DFT results

compound & case & theory & remark & result \\
\hline
dissociation step O2(a) → 2 O(a) over Ir(111) with a Cp ligand density of 1.2 nm⁻² & in-plane cell area 1.61 nm² & harmonic transition-state theory on RPBE//rev-vdW-DF2 & - & log10 of the forward rate constant in s⁻¹ at 200 °C 13.0; log10 of the forward rate constant in s⁻¹ at 300 °C 13.1; log10 of the forward rate constant in s⁻¹ at 400 °C 13.1; log10 of the site-normalized backward rate constant in s⁻¹ at unit coverages, 300 °C -5.6 \\
reaction Ru(hfac)2(CO)2* → Ru(hfac)(CO)2* + hfac* on Ru(0001) & hfac: hexafluoroacetylacetonate & harmonic transition-state theory on rev-vdW-DF2 & this method missed its lab check on barriers; the saddle is mainly another motion than the bond's breaking & log10 of the forward rate constant in s⁻¹ at 200 °C 2.2; log10 of the forward rate constant in s⁻¹ at 300 °C 4.3; log10 of the forward rate constant in s⁻¹ at 400 °C 5.8; log10 of the site-normalized backward rate constant in s⁻¹ at unit coverages, 300 °C -11.8; log10 of the probability of reaction per surface impingement from the gas at 300 °C 0.0 \\
Al(N(CH3)2)Cp* → Al(N(CH3)2)* + Cp* on Al/Ir-terminated IrAl(110) (* = adsorbed) & - & harmonic transition-state theory on rev-vdW-DF2 & this method missed its lab check on barriers; an adsorbate's ring lies on the surface, and has nearly left its metal & log10 of the forward rate constant in s⁻¹ at 200 °C 9.3; log10 of the forward rate constant in s⁻¹ at 300 °C 10.1; log10 of the forward rate constant in s⁻¹ at 400 °C 10.7 \\
cleavage of AlBr2* into AlBr* + Br* on a D0₂₃ ZrAl3(110) slab terminated by Al & - & harmonic transition-state theory on RPBE//rev-vdW-DF2 & - & log10 of the forward rate constant in s⁻¹ at 200 °C 10.3; log10 of the forward rate constant in s⁻¹ at 300 °C 10.7; log10 of the forward rate constant in s⁻¹ at 400 °C 11.0; log10 of the site-normalized backward rate constant in s⁻¹ at unit coverages, 300 °C 10.6 \\
the reaction Ni(CH3C(O)CHC(CH2)O)* → Ni* + CH3C(O)CHC(CH2)O* on Al-terminated NiAl(100) & - & harmonic transition-state theory on RPBE//rev-vdW-DF2 & - & log10 of the forward rate constant in s⁻¹ at 200 °C 3.5; log10 of the forward rate constant in s⁻¹ at 300 °C 5.1; log10 of the forward rate constant in s⁻¹ at 400 °C 6.2; log10 of the site-normalized backward rate constant in s⁻¹ at unit coverages, 300 °C 0.9 \\
reaction Mo(CO)6* → Mo(CO)5* + CO* on Si-terminated tetragonal MoSi2(112) precovered with 6.1 Cl per nm² & in-plane cell area 1.65 nm² & harmonic transition-state theory on optB88-vdW//rev-vdW-DF2 & the same calculation in rev-vdW-DF2 missed its lab check on clean surfaces' barriers; the surface itself rearranges; the search may have missed a lower arrangement of the layer; may include a further rebuilding of the surface; may be too fast, as any rise to the separated fragments isn't counted & log10 of the forward rate constant in s⁻¹ at 200 °C -2.9; log10 of the forward rate constant in s⁻¹ at 300 °C 0.0; log10 of the forward rate constant in s⁻¹ at 400 °C 2.0; log10 of the reactive sticking coefficient at 300 °C, neglecting site blocking by the layer -10.9 \\
the reaction CH3Cl* → CH3* + Cl* on Al/Cu-terminated η2-CuAl(001) (axes b < c < a) & - & harmonic transition-state theory on optB88-vdW//rev-vdW-DF2 & the same calculation in rev-vdW-DF2 missed its lab check on barriers & log10 of the forward rate constant in s⁻¹ at 200 °C 8.7; log10 of the forward rate constant in s⁻¹ at 300 °C 9.4; log10 of the forward rate constant in s⁻¹ at 400 °C 10.0; log10 of the site-normalized backward rate constant in s⁻¹ at unit coverages, 300 °C -11.2; log10 of the probability of reaction per surface impingement from the gas at 300 °C -1.5 \\
reaction Ti(N(CH3)2)3(Cp)* → Ti(cyclo[CCHCHCHCH])(N(CH3)2)3* + H* on Si-terminated C54-TiSi2(111) precovered with 13.2 H per nm² & in-plane cell area 1.82 nm² & harmonic transition-state theory on optB88-vdW//rev-vdW-DF2 & the same calculation in rev-vdW-DF2 missed its lab check on clean surfaces' barriers; the surface itself rearranges; the layer rearranges into a lower form than its reference; the layer has a lower arrangement that the search missed; counts from the reactant's rearranged layer; the top may be too high, as its layer is in a higher form than the reactant's; the search may have missed a lower arrangement of the layer; may include a further rebuilding of the surface; may be too fast, as any rise to the separated fragments isn't counted & log10 of the forward rate constant in s⁻¹ at 200 °C -2.9; log10 of the forward rate constant in s⁻¹ at 300 °C -0.7; log10 of the forward rate constant in s⁻¹ at 400 °C 0.8 \\
the reaction MoOBr4* → MoOBr3* + Br* on Si-terminated Mo5Si3(110) & - & harmonic transition-state theory on rev-vdW-DF2 & this method missed its lab check on barriers & log10 of the forward rate constant in s⁻¹ at 200 °C 11.8; log10 of the forward rate constant in s⁻¹ at 300 °C 12.0; log10 of the forward rate constant in s⁻¹ at 400 °C 12.1; log10 of the site-normalized backward rate constant in s⁻¹ at unit coverages, 300 °C 1.0; log10 of the probability of reaction per surface impingement from the gas at 300 °C 0.0 \\
reaction (Cp)* → CHCHCHCHCH* on Al/Ru-terminated RuAl(110) & - & harmonic transition-state theory on RPBE//rev-vdW-DF2 & - & log10 of the forward rate constant in s⁻¹ at 200 °C 2.4; log10 of the forward rate constant in s⁻¹ at 300 °C 4.3; log10 of the forward rate constant in s⁻¹ at 400 °C 5.6; log10 of the reverse rate constant in s⁻¹ at 300 °C 7.2 \\
reaction Cu(Me-amd)* → Cu* + Me-amd* on Al-terminated θ-CuAl2(001) precovered with 21.9 Cu per nm² & 1.46 nm² cell, Me-amd: N,N'-dimethylacetamidinate & harmonic transition-state theory on rev-vdW-DF2 & this method missed its lab check on clean surfaces' barriers; the surface itself rearranges; the layer rearranges into a lower form than its reference; an adsorbed state may be short-lived; the layer has a lower arrangement that the search missed; the barrier may be too high, as the path starts above the reactants' lowest state; counts from the reactant's rearranged layer; the top may be too high, as its layer is in a higher form than the reactant's; the layer is metastable; may be too fast, as any rise to the separated fragments isn't counted & log10 of the forward rate constant in s⁻¹ at 200 °C 5.0; log10 of the forward rate constant in s⁻¹ at 300 °C 6.4; log10 of the forward rate constant in s⁻¹ at 400 °C 7.4 \\
the reaction CH2CHCH* → CHCHCH* + H* on Ni/Si-terminated NiSi(010) (axes b < a < c) & - & harmonic transition-state theory on RPBE//rev-vdW-DF2 & - & log10 of the forward rate constant in s⁻¹ at 200 °C 4.6; log10 of the forward rate constant in s⁻¹ at 300 °C 6.2; log10 of the forward rate constant in s⁻¹ at 400 °C 7.4; log10 of the site-normalized backward rate constant in s⁻¹ at unit coverages, 300 °C 6.5 \\